cubic MgTiRhTl (F4̄3m, No. 216); DFT-HSE06; average electron effective mass 0.96 m0
orthorhombic Mg₅HgO₆ (Amm2, No. 38); BLYP+D3(BJ); average electron effective mass 0.33 m0
tetragonal Mg₄Cd₃O₇ (I4/mmm, No. 139); AM05; average electron effective mass 0.29 m0
rhombohedral Li₄ZnN₂ (R3̄m, No. 166); DFT-r2SCAN; average electron effective mass 0.62 m0
LaZrBiO6 (P312); DFT-r2SCAN; average electron effective mass 0.63 m0
tetragonal ZnGa₆SnN₈ (P4̄2m, No. 111); DFT-PBEsol; average electron effective mass 0.11 m0
hexagonal ZrSiC₂ (P6₃mc, No. 186); EV93; average electron effective mass 0.25 m0
tetragonal SrGa₂SiN₄ (I4̄2m, No. 121); DFT-PBEsol; average electron effective mass 0.20 m0
rhombohedral MgAgI₃ (R3̄, No. 148); mTASK; average electron effective mass 1.79 m0
rhombohedral RaAl₂H₆ (R3m, No. 160); DFT-r2SCAN; average electron effective mass 0.63 m0
InAsO4 (I-4); DFT-PBEsol; average electron effective mass 0.51 m0
Cd2GeSe4 (I-42m); DFT-r2SCAN; average electron effective mass 0.19 m0
tetragonal BeGeSb₂ (I4̄2d, No. 122); DFT-r2SCAN (remark: doubtful: the gap is so narrow that the bands may be inverted); average electron effective mass 0.27 m0
cubic IrPTe (P2₁3, No. 198); DFT-PBEsol; average electron effective mass 0.57 m0
trigonal ordered K₀.₇₅Rb₀.₂₅TlS (P3m1, No. 156); DFT (LDA); average electron effective mass 0.27 m0
LaScCu2O2Te2 (P4mm); AM05+U; average electron effective mass 0.88 m0
rhombohedral ordered LiMg₀.₅Cd₀.₅N (R3m, No. 160); DFT-r2SCAN; average electron effective mass 0.16 m0
rhombohedral ordered Al₀.₅In₁.₅O₃ (R3, No. 146); DFT (LDA); average electron effective mass 0.21 m0
rhombohedral MgLaLuSiO₆ (R3, No. 146); r2SCAN+D3(BJ)-ATM; average electron effective mass 2.71 m0
InSiTe2S (C2); BEEF-vdW (remark: doubtful); average electron effective mass 0.14 m0
monoclinic Sr₂HgO₂Cl₂ (C2/m, No. 12); LAK; average electron effective mass 0.59 m0
rhombohedral KMg₄Sb₃ (R3̄m, No. 166); AK13; average electron effective mass 0.39 m0
cubic Sr₂TiGeO₆ (Fm3̄m, No. 225); DFT-PBEsol (remark: doubtful); average electron effective mass 1.46 m0
rhombohedral YAuSe₂ (R3̄m, No. 166); DFT-PBEsol; average electron effective mass 0.30 m0